Computed values

According to r²SCAN, an O atom (bonded to 2 In and 1 Ga; to 3 In and 1 Ga without the defect; 1.72 Å from the defect) at interstitial H (charge -1; as a hydroxyl; nearest metals Ga at 2.4 Å, In at 2.6 Å, Ga at 2.8 Å, In at 3.0 Å and In at 3.1 Å) in indium gallium oxide (amorphous, 2 In per 1 Ga) (remark: not checked against measurements; a learned potential made the glass; metals trap two of the electrons, and in HSE06 such forms are almost never as stable as charge +1; without the cell's charged background, about 0.2 eV higher per unit of positive charge; with the core hole its sign may differ) has an initial-state O 1s binding-energy shift (relative to its element's mean in the defect-free film) of -0.20 eV and an initial-state O 1s binding-energy shift (relative to the same atom without the defect) of -0.70 eV. According to r²SCAN, an O atom (bonded to 1 In, 1 Ga and 1 Zn; 3.60 Å from the defect) at interstitial H (charge +1; as a hydroxyl; nearest metals Zn at 2.6 Å, In at 2.6 Å, In at 2.7 Å, Zn at 2.9 Å and Ga at 3.2 Å) in amorphous InGaZnO$_4$ quenched at 270 K/ps (remark: not checked against measurements; a learned potential made the glass; includes a lasting rearrangement of the glass; without the cell's charged background, about 0.2 eV higher per unit of positive charge; with the core hole its sign may differ) has an initial-state O 1s binding-energy shift (relative to its element's mean in the defect-free film) of 0.19 eV and an initial-state O 1s binding-energy shift (relative to the same atom without the defect) of 0.14 eV. According to r²SCAN, an O atom (bonded to 1 Ga and 2 Zn; 3.73 Å from the defect) at an O vacancy with one H 2.0 Å away (charge -1; as H on metal; the missing O was bonded to 3 Ga; the metals nearest to the vacant site are Ga at 1.2 Å, Ga at 1.5 Å, Ga at 2.9 Å, Ga at 3.3 Å and Ga at 3.5 Å) in gallium zinc oxide (amorphous, 5 Ga per 1 Zn) (remark: not checked against measurements; a learned potential made the glass; metals trap two of the electrons; includes a lasting rearrangement of the glass; without the cell's charged background, about 0.2 eV higher per unit of positive charge; with the core hole its sign may differ) has an initial-state O 1s binding-energy shift (relative to its element's mean in the defect-free film) of -0.55 eV and an initial-state O 1s binding-energy shift (relative to the same atom without the defect) of 0.04 eV. According to r²SCAN, an O atom (bonded to 1 In and 2 Ga; 3.93 Å from the defect) at interstitial H (charge -1; as H on metal; nearest metals In at 1.8 Å, In at 2.0 Å, Ga at 2.7 Å, Ga at 2.9 Å and Ga at 3.0 Å) in indium gallium oxide (amorphous, 1 In per 2 Ga) (remark: not checked against measurements; a learned potential made the glass; usually not the lowest form at this charge; without the cell's charged background, about 0.2 eV higher per unit of positive charge; with the core hole its sign may differ) has an initial-state O 1s binding-energy shift (relative to its element's mean in the defect-free film) of -1.09 eV and an initial-state O 1s binding-energy shift (relative to the same atom without the defect) of -0.23 eV.